{"compound": "aqueous [WO(C2O4)3]²⁻", "system": "pentagonal bipyramidal, singlet, ligand bound by 6 carboxyl O; ligand, in any protonation state: oxalate", "method": "ωB97M-V/SMD//B3LYP-D4 with no outer waters", "intrinsic atomic orbital charge on W [e]": 2.13, "mean intrinsic atomic orbital charge per oxalate ligand [e]": -1.20, "intrinsic atomic orbital charge on the oxo ligand [e]": -0.52}